We ran RPBE on ruthenium at the Σ9 (114)[1-10] symmetric tilt grain boundary in fcc rhodium (one solute per 1.23 nm² of boundary area) (remark: only its sign in r2SCAN was checked against measurements; the fracture surfaces are metastable) and found that its Rice-Wang change in work of separation per solute atom, solute at its most stable site on either fracture surface (negative if embrittling) is -0.06 eV.

When perovskite BaZrO3 with 1 Bi for Ba and 1 Na for Ba in 8 formula units (lowest arrangement found, stress-free, space group Pm) is calculated with r²SCAN+rVV10 (remark: not checked against measurements), the average Ba bond length is 2.919 Å, the shortest bond distance involving barium is 2.707 Å, the ECoN(Ba) is 11.2, the maximum deviation of barium from its ideal crystallographic position is 0.18 Å, the average Na bond length is 2.739 Å and the shortest bond distance involving sodium is 2.552 Å.

We ran binary-encounter-Bethe (BEB) theory on G0W0 levels//ωB97X-D3(BJ) on gaseous TaO(NH2)2 (name: diamidooxotantalum) (remark: not checked against measurements) and found that its total cross section for ionization by electron impact at 8 eV is 0.0707 Å², its total cross section for ionization by electron impact at 10 eV is 0.360 Å², its total cross section for ionization by electron impact at 12 eV is 1.07 Å², its total cross section for ionization by electron impact at 15 eV is 2.70 Å², its total cross section for ionization by electron impact at 20 eV is 5.38 Å² and its total cross section for ionization by electron impact at 30 eV is 8.93 Å².

When the aqueous etch step in which water breaks the Si-O bond of the Ga-silicate cluster SiF3-OGa(OH)2(H2O) with the aid of H3PO4 (associative pathway, 3 additional explicit waters, etchant concentration 1 mol/L) is calculated with r²SCAN-D4/SMD//B3LYP-D4 (remark: this method missed its lab check; the vibrations don't confirm a saddle; the metal has fewer neighbors than in many solids, so may react far more easily than its film; the metal may hold too few waters; forms with a further bridge, which can be much lower, were left out), the largest free energy barrier at 25 °C measured from the reactants or any preceding on- or off-pathway minimum is 35.7 kJ mol⁻¹ and the lg(k/s⁻¹) per bond from Eyring theory at 25 °C and c(etchant) = 1 mol/L is 6.5.

We ran r²SCAN+rVV10 on the etch step *GaCl2 + HCl(g) → *GaCl2-Cl + H (on 1 As), where Cl is shared with Ga (HCl splitting its H-Cl bond; once the site has reacted with 2 HCl) on pristine GaAs(110) (1.35 nm² supercell) and found that its change in outward dipole moment per cell from the initial surface to the adsorbed products is 0.05 e Å.

We ran r²SCAN-D4//ωB97X-D3(BJ) on the product complex of the gas-phase ligand exchange AlH(C2H5)2 + AlH3 → AlH2(C2H5) + AlH2(C2H5) (singlet) (remark: not checked against measurements) and found that its ΔH(298 K) relative to separated reactants is -158.6 kJ mol⁻¹.

We ran RPBE//rev-vdW-DF2 on the reaction TaH(NH3)Cp2* → Ta(NH3)Cp2* + H* on N-terminated ε-TaN(10-11) (remark: this method puts whole depositions too far uphill; an adsorbate's ring lies on the surface, and has nearly left its metal) and found that its reaction energy E_rxn, non-interacting separate adsorbates is -0.23 eV.

When an O atom (bonded to 3 In and 1 Zn; 2.74 Å from the defect) at an O vacancy holding one H (charge +1; as H on metal; the missing O was bonded to 2 In and 2 Zn; nearest metals Zn at 1.8 Å, In at 2.0 Å, In at 2.5 Å, Zn at 2.7 Å and In at 3.5 Å) in amorphous In-Ga-Zn-O (In:Ga:Zn = 2:1:3) is calculated with HSE06 on r²SCAN geometries (remark: such values missed their lab check; a learned potential made the glass; the sign means little, as η is near 1), the ¹⁷O NMR quadrupolar coupling parameter C_Q is -1.07 MHz.